DFT results

| Compound | Space group | Method | Remark | Formation energy per atom [eV per atom] |
|---|---|---|---|---|
| Zn-Rh compound ZnRh3 | P-6m2, #187 | rSCAN | doubtful: it includes the strain energy of another functional's geometry | -0.11 |